Calculated properties

formula  case  method  remark  result
hydroxylated (-111) surface of monoclinic HfO2 with 2.3 terminal and 2.3 bridging OH groups per nm²  C atom (in C4H10Al; bonded to 2 H, C and Al; C-C 1.54 Å, C-Al 1.97 Å) of the adsorbed product of the step O-H* + AlEt3 → O-AlEt2* + C2H6, coverage = 0.76/nm2  HSE06 ΔSCF on r²SCAN+rVV10 geometries  not checked against measurements; the product may have lower forms  core-level C 1s binding-energy shift (relative to C bonded to 2 H, C and Al in gaseous AlEt3) -1.05 eV
(101) surface of α-cristobalite SiO2 with a single-silanol density of 4.9 nm⁻²  C atom (in C4H11NSi; bonded to 3 H and Si; one of 2 alike) of the adsorbed product of the step O-SiMe2(NMe2)* + H → O-SiMe2(NMeCH2)* + H2 (earlier: SiMe2(NMe2)2 binds at O-H and loses NMe2 as HNMe2), coverage = 0.61/nm2  HSE06 ΔSCF on r²SCAN+rVV10 geometries  not checked against measurements; the product may have lower forms  core-level C 1s binding-energy shift (relative to C bonded to 3 H and Si in gaseous SiMe2(NMe2)2) 0.38 eV
H_fcc/Ru(0001) at θ_H = 1  C atom (in C6H19N2Si, which has no bond to the surface; bonded to 3 H and N; C-N 1.49 Å; one of 3 alike) of reacted SiMe2(NMe2)2 (turned into C6H19N2Si (with H from the slab, with no bond to the surface)), coverage = 0.99/nm2  RPBE ΔSCF on r²SCAN+rVV10 geometries  not checked against measurements; other products may be lower; the hole is probably overscreened in this small cell; a charge-transfer final state, so the main line may lie higher  core-level C 1s binding-energy shift (relative to C bonded to 3 H and N in gaseous SiMe2(NMe2)2, after adding the adsorbate-free surface's work function) 1.10 eV
clean Ir(111)  C atom (in C6H18N3Sn; bonded to 3 H and N; one of 6 alike) of reacted Sn(NMe2)4 (split into C6H18N3Sn (on Ir) and C2H6N (on Ir)), coverage = 0.98/nm2  RPBE ΔSCF on r²SCAN+rVV10 geometries  not checked against measurements; other products may be lower  core-level C 1s binding-energy shift (relative to C bonded to 3 H and N in gaseous Sn(NMe2)4, after adding the adsorbate-free surface's work function) -0.26 eV
amorphous Al2O3 with 7.2 OH per nm²  C atom (bonded to H, O and 2 C) of intact adsorbed iPrOH, coverage 0.90 per nm²  HSE06 ΔSCF on r²SCAN+rVV10 geometries  not checked against measurements; one small patch, and a learned potential made the glass; the surface is metastable, as it has a lower form  core-level C 1s binding-energy shift (relative to C bonded to H, O and 2 C in gaseous iPrOH) 0.35 eV
bare NiAl(110)  C atom (bonded to 3 H and C; one of 2 alike) of intact adsorbed acetone, coverage 1.08 per nm²  r²SCAN ΔSCF on r²SCAN+rVV10 geometries  not checked against measurements  core-level C 1s binding-energy shift (relative to C bonded to 3 H and C in gaseous acetone, after adding the adsorbate-free surface's work function) -2.09 eV; initial-state part of the C 1s shift (relative to C bonded to 3 H and C in gaseous acetone, after adding the adsorbate-free surface's work function) 0.43 eV; final-state (screening) part of the C 1s shift (relative to C bonded to 3 H and C in gaseous acetone, after adding the adsorbate-free surface's work function) -2.52 eV
bare AlN (10-10) substrate  C atom (bonded to 3 H and Ga, and to Al of the surface) of intact adsorbed GaMe3, coverage = 1.08/nm2  r²SCAN ΔSCF on r²SCAN+rVV10 geometries  not checked against measurements; partly dissociated, with a bond stretched by over 18%; at best metastable, as a reacted form is lower  core-level C 1s binding-energy shift (relative to C bonded to 3 H and Ga in gaseous GaMe3) -0.97 eV; initial-state part of the C 1s shift (relative to C bonded to 3 H and Ga in gaseous GaMe3) 0.47 eV; final-state (screening) part of the C 1s shift (relative to C bonded to 3 H and Ga in gaseous GaMe3) -1.44 eV
clean Mo(110)  C atom (bonded to 3 H and S) of intact adsorbed MeSH, coverage = 0.89/nm2  RPBE ΔSCF on r²SCAN+rVV10 geometries  not checked against measurements; at best metastable, as a reacted form is lower  core-level C 1s binding-energy shift (relative to C bonded to 3 H and S in gaseous MeSH, after adding the adsorbate-free surface's work function) -2.03 eV